First-principles data

| Formula | Space group | Functional | Longitudinal elastic wave velocity of the polycrystalline aggregate [km s⁻¹] | Shear-wave speed in the polycrystal [km s⁻¹] | ΘD (elastic) [K] |
|---|---|---|---|---|---|
| zinc blende magnesium telluride | - | r2SCAN, from the elastic constants | 3.86 | 1.92 | 196 |
| Mg2Ge3O8 | No. 12 | r2SCAN, from the elastic constants | 7.13 | 3.64 | 531 |
| In2Ga4O9 | No. 165 | r2SCAN+rVV10, from the elastic constants | 6.94 | 3.54 | 536 |
| CdBe4Te5 | No. 119 | r2SCAN, from the elastic constants | 4.32 | 2.49 | 280 |
| GaSiO3 | No. 162 | r2SCAN, from the elastic constants | 7.92 | 4.36 | 630 |
| Sr2P2Se6 | No. 14 | r2SCAN+rVV10, from the elastic constants | 3.51 | 1.92 | 210 |
| changchengite (BiIrS) | - | r2SCAN, from the elastic constants | 4.50 | 2.59 | 316 |
| ZnBeTe2 | No. 122 | r2SCAN+rVV10, from the elastic constants | 4.29 | 2.46 | 275 |
| zircon-type ScVO4 | I41/amd | r2SCAN, from the elastic constants | 7.76 | 3.54 | 507 |
| Ga2SiTe | No. 122 | r2SCAN, from the elastic constants | 4.70 | 2.74 | 304 |
| Y3InS6 | No. 58 | r2SCAN, from the elastic constants | 5.60 | 3.03 | 362 |